DFT results

Q: What does HSE06 + SOC give for In0.0625Ga0.9375P/GaAs0.5625P0.4375 on GaAs(001)?
A: The electron barrier from the first layer into the second is 0.171 eV, the hole barrier from the first layer into the second is -0.169 eV, the calculated first layer's gap is 1.67 eV and the calculated second layer's gap is 1.67 eV.

Task: estimate the HSE06 + SOC result for an InGaP (50% In)/In₀.₀₆₂₅Al₀.₃₁₂₅Ga₀.₆₂₅As₀.₅P₀.₅ heterostructure (substrate: GaAs(001)).
Answer: electron barrier from the first layer into the second 0.0793 eV, hole barrier from the first layer into the second -0.131 eV, calculated first layer's gap 1.94 eV and calculated second layer's gap 1.89 eV

Task: estimate the a dielectric-dependent hybrid + SOC result for a K₀.₅Na₀.₅NbO₃/SrTiO₃ heterostructure (substrate: SrTiO₃(001)) (remark: this method failed a lab check: barrier for electrons).
Answer: electron barrier from the first layer into the second 0.629 eV

Task: estimate the HSE06 + SOC result for a ZnCdSe (43.75% Zn)/Cd₀.₃₇₅Mg₀.₆₂₅S₀.₁₂₅Se₀.₈₇₅ heterostructure (substrate: Zn₀.₅Cd₀.₅Se(001)).
Answer: electron barrier from the first layer into the second 0.453 eV, hole barrier from the first layer into the second 0.485 eV, calculated first layer's gap 1.68 eV and calculated second layer's gap 2.62 eV

Q: What does HSE06 + SOC give for a ZnO/CdZnO (12.5% Cd) heterostructure (substrate: ZnO(0001))?
A: The electron barrier from the first layer into the second is -0.299 eV, the calculated first layer's gap is 2.47 eV and the calculated second layer's gap is 2.12 eV.

Q: What does HSE06 + SOC give for an In₀.₁₂₅Al₀.₀₆₂₅Ga₀.₈₁₂₅As/In₀.₃₇₅Al₀.₆₂₅As₀.₄₃₇₅P₀.₅₆₂₅ heterostructure (substrate: InP(001))?
A: The electron barrier from the first layer into the second is 0.477 eV, the hole barrier from the first layer into the second is 0.530 eV, the calculated first layer's gap is 0.720 eV and the calculated second layer's gap is 1.73 eV.

Q: What does HSE06 + SOC give for In0.625Ga0.375As/In0.75Ga0.25As0.3125P0.6875 on InP(001)?
A: The electron barrier from the first layer into the second is 0.277 eV, the hole barrier from the first layer into the second is 0.278 eV, the calculated first layer's gap is 0.536 eV and the calculated second layer's gap is 1.09 eV.

Task: estimate the HSE06 + SOC result for an InAlAs (37.5% In)/InGaAs (37.5% In) heterostructure (substrate: InP(001)).
Answer: electron barrier from the first layer into the second -0.672 eV, hole barrier from the first layer into the second -0.337 eV, calculated first layer's gap 1.61 eV and calculated second layer's gap 0.602 eV